amorphous phase of In-Ga-Zn-O with 2:1:1 cation stoichiometry, O atom (neighbours Ga at 1.88 Å (which has 5 O), Zn at 2.08 Å (4 O), Zn at 2.10 Å (5 O), In at 2.15 Å (5 O)), sample 7, generated by quenching, no defect introduced, smeared by 1 eV, energy axis anchored to the peak position measured for ZnO by LAK with a full core hole on r2SCAN geometries (remark: such values missed their lab check; a learned potential made the glass) -> E_onset (O K-edge, σ = 0.25 Mb) 531.93 eV, center of gravity of the O K-edge absorption from 528 to 548 eV 538.79 eV, X-ray absorption peak energy E_p (O K edge, 1st of 3 peaks) 534.0 eV, O K-edge absorption peak energy (2nd of 3 peaks) 537.6 eV, O K-edge XAS peak energy E_peak (3rd of 3) 543.6 eV
diamond-cubic Ge in #227, substitutional Co, at the measured lattice, charge -1, spin 1, about C3v symmetry, nucleus: Ge with 4 Ge at 2.45 to 2.47 Å, 3.97 Å from the atom with the most spin, mean of 3 alike by HSE06 hybrid DFT (remark: sensitive to the k-mesh; the isotropic part lacks core polarization) -> ⁷³Ge principal hyperfine coupling constant of smallest magnitude -3.61 MHz, principal HFCC A(⁷³Ge), intermediate in magnitude -4.76 MHz, ⁷³Ge principal hyperfine coupling constant (largest in magnitude) -5.31 MHz
Ti(N(CH3)2)4 adsorbed on Si-terminated C54-TiSi2(111) precovered with 5.5 I per nm², periodic surface cell of 1.82 square nanometres by rev-vdW-DF2 (remark: this method missed its lab check on clean surfaces; the clean surface was searched harder than the layer; it binds differently on the clean surface) -> E_ads − E_ads(clean surface), positive if weaker 1.13 eV
metal-ferroelectric-metal stack of (001)-oriented P4mm BaTiO3 and Al(001) electrodes at zero bias, 17 cation planes thick, ending in BaO, fcc Al strained to fit the film, started as one domain, polarity named as it started by r2SCAN+rVV10 (remark: not checked against measurements) -> avg. out-of-plane polar cation–anion offset (bulk) 0.14 Å